DFT results

At the PBEsol on r2SCAN geometries level, the recoil ejection of WCl from the surface of clean W(110) + 7.1 Cl/nm² (kick along the outward normal to the group WCl as a whole with ligands that it shared with its neighbours, which has 10 W-W, 1 W-Cl and 2 Cl-W bonds to the surface and whose W lies 1.93 Å below the highest atom, 0.85 nm² cell at 0 K) (remark: the same calculation in r2SCAN missed its lab check on differences between elements' cohesive energies) shows an unrelaxed binding energy of WCl (cost of removal as a neutral unit, all atoms fixed) of 11.81 eV.

According to r2SCAN, interstitial H near the orthorhombic HfO₂(100)/amorphous SiO₂ interface (1.9 Å into the amorphous SiO2 from interface 1, bonded to 1 O at charge +1, bonded to 1 Si at charge -1, Fermi level at the VBM of orthorhombic HfO2, against H2 molecules) (remark: one site in one model; its depth differs with its charge; not checked against measurements) has a ΔH_f (q = -1) of 3.40 eV.

At the HISS level, a regular Si atom (as a self-trapping site) near the interface of SiO2 on Si3N4 (2.4 Å into the amorphous Si3N4 from interface 1, at a site bonded to 4 N) (remark: one site in one model; the same calculation in HSE06 missed its lab check) shows a U_eff (q = -1) of 0.96 eV.

At the r2SCAN+rVV10 level, the band of the antisymmetric C-H stretch of CH3 bonded to N (the lower in wavenumber of 2 such; 2 modes per cell) at the reacting site after the step SiMe2(NMe2)2 → SiMe2(NMe2)* + NMe2* on clean α-Al₂O₃(0001) surface (1.4 nm² cell) (remark: other bonds also changed, which the equation doesn't show; the product may have lower forms) shows a ⟨d⟩ of the stretching bonds of 1.095 Å and a Cartesian harmonic force constant k coupling the two atoms along their bond of 29.5 eV/Å².

According to HSE06 on r2SCAN geometries, an O atom (neighbours Zn at 1.95 Å (which has 4 O), In at 2.08 Å (4 O), In at 2.19 Å (5 O), Zn at 2.29 Å (5 O); 2.65 Å from the defect) at an O vacancy holding one H (charge -1; as H on metal; the missing O was bonded to 3 In and 2 Zn; nearest metals In at 1.8 Å, Zn at 2.1 Å, In at 2.3 Å, In at 2.8 Å and Zn at 2.9 Å) in amorphous In-Zn-O with In:Zn = 1:2 (remark: such values missed their lab check; a learned potential made the glass; it may ionize in a larger cell; metals trap two of the electrons, and in HSE06 such forms are almost never as stable as charge +1) has a NQCC C_Q for ¹⁷O of 4.73 MHz and a η_Q of 0.14.

At the PBEsol level, a 5-atom niobium nucleus on the clean monoclinic HfO₂(1̄11) surface (lowest form found, unreacted with the surface) (remark: the same calculation in r2SCAN+rVV10 missed its lab check; rests on an intact structure that is metastable against reacting with the surface) shows an average adatom–adatom binding energy per atom of the cluster, isolated-adatom reference (positive = attractive) of 2.60 eV and a detachment energy of one atom to an isolated adatom of 3.19 eV.

According to r2SCAN+rVV10, a gain peak (mostly the bend of OH bonded to Hf and Si) in the infrared difference spectrum (after less before, reacting groups only, field normal to the surface, 20 cm-1 line width) of the step O-HfCl3* + iPrOH → O-HfCl2(OiPr)* + HCl (earlier: HfCl4 binds at O-H and loses Cl as HCl) on α-cristobalite SiO2(101) with 4.9 single silanols per nm² (1.6 nm² cell) (remark: not checked against measurements; the product may have lower forms) has an IR band strength gained per cell, quoted for a single line with the same peak height of 140 km/mol.

According to ωB97X-D3(BJ), gaseous Mg(OH)(Me-amd) (name: (N,N'-dimethylacetamidinato)(hydroxo)magnesium) has a Mg–O interatomic distance of 1.777 Å, a shortest Mg–N bond length (central atom to ligand) of 2.029 Å, a longest centre–ligand distance r_max(Mg–N) of 2.035 Å, a nitrogen–magnesium–nitrogen angle of 67 deg, a smallest N–Mg–O valence angle of 146 deg and a maximum N-Mg-O angle of 147 deg.

At the LAK on r2SCAN geometries level, an O atom (neighbours Zn at 1.88 Å (which has 4 O), In at 2.03 Å (5 O), In at 2.08 Å (5 O); 2.62 Å from the defect) at an O vacancy holding one H (charge +1; as H on metal; the missing O was bonded to 3 In; nearest metals In at 2.0 Å, In at 2.3 Å, In at 2.3 Å, Zn at 3.0 Å and In at 3.4 Å) in amorphous In-Zn-O with In:Zn = 5:1 (remark: such values missed their lab check; a learned potential made the glass) shows a NQCC C_Q for ¹⁷O of 3.71 MHz and a η_Q of 0.60.

At the r2SCAN+rVV10 level, originally adsorbate-free Si(111) in the (2×2) adatom/rest-atom reconstruction, with 5.2 F nm⁻² added by adsorption (1.53 nm² cell) (remark: a rebuilt layer, which a real surface needn't reach; from a provisional projection) shows a mean F-Si ICOHP for added F bonded to 1 Si of -8.11 eV and an ICOBI bond index of the F–Si bonds, averaged over added F with Si coordination number 1 of 0.66.

According to LC-ωPBE-D3(BJ)/SMD//B3LYP-D4, Sc-O bond breaking by acid hydrolysis (H₃O⁺, aqueous) in the Sc(OH)₂(H₂O)-OSc(OH)₂(H₂O) cluster model of Sc₂O₃ (3 further explicit waters, etchant at 1 mol/L, hydrolysis) (remark: this method missed its lab check; includes the metal's uptake of water; the metal may hold too few waters; forms with a further bridge, which can be much lower, were left out) has a reactant-complex free energy at 25 °C, referenced to the free reactants of -116.8 kJ/mol, a Gibbs energy of activation Δ‡G from separated reactants (scandium–oxygen bond cleavage, T = 25 °C) of -71.4 kJ/mol and a Gibbs free energy of the product complex relative to the separated reactants at 25 °C of -84.8 kJ/mol.

At the r2SCAN + T-matrix and Boltzmann transport level, In-site Mn (MnIn) in GaInZnO₄ (R3m) (ordered model, charge +1, 3 unpaired electrons, no free-carrier scattering, 1e20 defects/cm³, averaged over directions) (remark: this method missed its lab check on dopants that give free carriers; the defect's scattering is probably a little low; leaves out scattering by the defect's spin or reorientation; the change in the bonds probably reaches beyond the atoms calculated; the real, disordered material conducts heat much less well) shows a lattice thermal conductivity at room temperature with defect scattering from force-constant changes only of 22.2 W/m-K.

At the RPBE//rev-vdW-DF2 level, Cu(hfac)(cod) adsorbed on Al-terminated θ-CuAl2(001) precovered with 3.8 C2H5 per nm² (1.83 nm² cell, cod: 1,5-cyclooctadiene, hfac: hexafluoroacetylacetonate) (remark: the same calculation in rev-vdW-DF2 missed its lab check on clean surfaces; the layer rearranges into a higher form than its reference, and a lower one may exist; an adsorbed state may be short-lived; it may split as it lands) shows an adsorption energy (negative values indicate binding) of 1.27 eV.

According to HSE06, Zn_Hf point defect close to the interface of amorphous HfO₂ on amorphous InGaZn₄O₇ (1.0 Å into the amorphous HfO2 from interface 2, at a site bonded to 7 O) (remark: one site in one model; a metastable level; not converged with the cell's size; this method missed its lab check; includes rebonding) has an ε_vert(-1→-2) − E_VBM(a-InGaZn₄O₇) of 3.04 eV, an E(q = -2, geometry of q = -1) − E(q = -2, relaxed geometry) of 1.61 eV, an ε_vert(-2→-1) − E_VBM(a-InGaZn₄O₇) of 0.29 eV, an E(q = -1, geometry of q = -2) − E(q = -1, relaxed geometry) of 1.13 eV and a mass-weighted distortion ΔQ (-1/-2) of 19.4 amu^½ Å.

At the r2SCAN on HSE06 geometries level, the vacancy-Ga pair (VAl–GaAl) in AlN (charge 0, spin 3/2, about Cs symmetry, nucleus: Al with 4 N at 1.87 to 1.89 Å, 1.88 Å from the atom with the most spin, mean of 2 alike) shows a quadrupole coupling constant C_Q(²⁷Al) of 2.82 MHz and an integrated spin magnetization in the atom's Voronoi volume of 0.002 electrons.

According to optB88-vdW//rev-vdW-DF2, N₂(ads) on Ru(0001) at a preadsorbed 1,5-COD coverage of 1.3 nm⁻² (1.59 nm² cell, cod: 1,5-cyclooctadiene) (remark: the same calculation in rev-vdW-DF2 missed its lab check on clean surfaces; the clean surface's cell may differ in width) has a ΔΔE_ads vs. clean surface (positive = weaker binding) of -0.04 eV.